When cadmium-doped wurtzite ZnO (8.33% of cation sites) (no applied stress, one SQS realization with cell contents Zn₄₄Cd₄O₄₈) is calculated with r2SCAN+rVV10, the mean Born effective charge of Zn (perpendicular to c) is 2.10 e, the mean Born effective charge of Zn (along c) is 2.15 e, the mean Born effective charge of Cd (perpendicular to c) is 2.20 e, the mean Born effective charge of Cd (along c) is 2.25 e, the mean Born effective charge of O (perpendicular to c) is -2.11 e and the mean Born effective charge of O (along c) is -2.16 e.
We ran binary-encounter-Bethe (BEB) theory on Hartree-Fock orbitals with an ωB97M-V threshold on gaseous GaCpMe2 (name: (cyclopentadienyl)dimethylgallium) (remark: not checked against measurements) and found that its electron-impact ionization rate coefficient (Maxwellian electrons, kT = 2 eV) is 9e-16 m³/s, its electron-impact ionization rate coefficient (Maxwellian electrons, kT = 3 eV) is 5.6e-15 m³/s, its electron-impact ionization rate coefficient (Maxwellian electrons, kT = 5 eV) is 3.1e-14 m³/s and its electron-impact ionization rate coefficient (Maxwellian electrons, kT = 10 eV) is 1.5e-13 m³/s.
We ran rev-vdW-DF2 on adsorbed CHC on Ni–Si-terminated NiSi(010) (lattice constants ordered b < a < c) and found that its shortest bond from adsorbate C to surface Si is 1.91 Å, its shortest bond from adsorbate C to surface Ni is 2.11 Å, its C-C bond length within the adsorbate is 1.45 Å and its C-H bond length within the adsorbate is 1.10 Å.
We ran r2SCAN+rVV10 on the reaction HfCp2Cl2 → Hf(C5H5)2Cl* + Cl* (HfCp2Cl2 = dichlorobis(cyclopentadienyl)hafnium) on clean (111) facet of Cu (0.88 nm² surface unit cell) (remark: this method missed its lab check on barriers) and found that its activation barrier (from the adsorbed state) is 0.29 eV and its transition-state energy (relative to the separated reactants) is -0.71 eV.
We ran a collision-limit estimate on r2SCAN-D4//PBE0-D3(BJ) on the gas-phase reaction LaCp3(AsH3) → LaCp3 + AsH3 (remark: not checked against measurements) and found that its log10 of an upper bound on the high-pressure rate constant in s⁻¹ (200 °C) is 12.9.
When the initial uptake of MoCl5 after the inhibitor pyrrole (100 Pa; a full layer wherever it stays) on pair of bare Mo(110) and, as its reference, amorphous SiO₂ with 4.1 OH/nm² (under 10 Pa of precursor) is calculated with transition-state theory on rev-vdW-DF2//r2SCAN+rVV10 (no better than guessing on published processes) (remark: this method missed its lab check on sticking probabilities; first steps on ideal surfaces, not a film's selectivity; one patch of a glass that a learned potential made; the limits are for a further step that takes 1 s or no time; the slab has a lower form; this approach missed its lab check on selectivity; uptake on Mo(110) is rough; uptake on SiO2 is rough), the lower limit of log10 of the uptake rate on Mo(110) over that on SiO2 (250 °C) is -0.7, the lower limit of log10 of the uptake rate on Mo(110) over that on SiO2 (400 °C) is -3.2, the lower limit of log10 of the uptake rate on Mo(110) over that on SiO2 (550 °C) is -5.1, the upper limit of log10 of the uptake rate on Mo(110) over that on SiO2 (250 °C) is 2.0, the upper limit of log10 of the uptake rate on Mo(110) over that on SiO2 (400 °C) is -0.4 and the upper limit of log10 of the uptake rate on Mo(110) over that on SiO2 (550 °C) is -0.4.
We ran rev-vdW-DF2//r2SCAN+rVV10 on (tert-butyl)phosphine adsorbed on Si(110), with one H on each top Si atom (1.25 nm² cell) (remark: not checked against measurements) and found that its molecular adsorption energy (negative if bound) is -0.31 eV.
We ran PBEsol + Boltzmann transport with a constant mean free path on ReGa₃ (space group P4₂/mnm, tetragonal) (r²SCAN geometry) (remark: the same calculation in r2SCAN missed its lab check) and found that its ordinary weak-field Hall coefficient at 295 K (negative if electron-like) (field along a) is 5.30 ×10⁻¹⁰ m³/C, its ordinary weak-field Hall coefficient at 295 K (negative if electron-like) (field along c) is -20.9 ×10⁻¹⁰ m³/C and its ordinary weak-field Hall coefficient at 295 K (negative if electron-like) (averaged over directions) is -3.43 ×10⁻¹⁰ m³/C.
We ran r2SCAN+rVV10 on the reaction Hf* + 4 F* + 2 C2H6(g) → Hf vacancy + HfF2(C2H5)2(g) + 2 HF(g) at a top Hf atom (originally bonded to 6 F) on HfF4(100) (1.52 nm² cell) (remark: this method missed its lab check on which materials etch) and found that its overall reaction energy per atom removed is 8.50 eV.
We ran DFT-r2SCAN on a Ga atom (bonded to 4 O; 3.59 Å from the defect) at an O vacancy (charge 0; the missing O was bonded to 1 In and 3 Zn; nearest metals Zn at 1.5 Å, Zn at 1.7 Å, In at 1.9 Å, Zn at 2.5 Å and Zn at 3.6 Å) in amorphous In-Ga-Zn oxide (In:Ga:Zn = 1:1:4) (remark: not checked against measurements; a learned potential made the glass; with the core hole its sign may differ) and found that its initial-state Ga 1s binding-energy shift (relative to its element's mean in the defect-free film) is -0.56 eV and its initial-state Ga 1s binding-energy shift (relative to the same atom without the defect) is 0.00 eV.
When the conversion of HCl and Si(OH)₂(GeH₃)₂ to SiCl(OH)₂(GeH₃) and GeH₄ in an aqueous medium (pure water as a continuum only, non-dissociated solutes at 1 mol/L) is calculated with DLPNO-CCSD(T)/CBS//B3LYP-D4 plus ωB97M-V/SMD solvation (remark: checked against only a few measurements), the Gibbs energy of reaction at 25 °C is -100.9 kJ/mol.
We ran r2SCAN+rVV10//rev-vdW-DF2 on the reaction CH3O* → CH3* + O* on Si-terminated PtSi(011) (axes b < a < c) (remark: not checked against measurements; the surface itself rearranges) and found that its reaction energy (each species adsorbed separately) is -0.66 eV.